At the PBEsol on HSE06 geometries level, a nearest-neighbor Al_Si–Al_Si pair in hafnon (HfSiO₄) (charge -1, spin 1/2, about Cs symmetry, nucleus: Hf with 8 O at 2.09 to 2.33 Å, 2.33 Å from the atom with the most spin) (remark: this charge is never the stable one) shows a net spin on the atom (in its Voronoi cell) of -0.007 electrons. At the transition-state theory on HSE06-D3(BJ)//r2SCAN+rVV10 level, the reaction H2O(g) → OH* + H* (dissociative adsorption) at the two atoms of one dimer (bare Si and bare Si) on otherwise H-terminated 3C-SiC(001)-(2×1) surface (1.52 nm² cell) (remark: r2SCAN+rVV10 missed its lab check on barriers) shows a log10 of the rate constant of crossing the barrier in s⁻¹ (from the adsorbed state, 1100 °C) of 12.2, a log10 of the rate constant of crossing the barrier in s⁻¹ (from the adsorbed state, 1350 °C) of 12.3 and a log10 of the rate constant of crossing the barrier in s⁻¹ (from the adsorbed state, 1600 °C) of 12.5.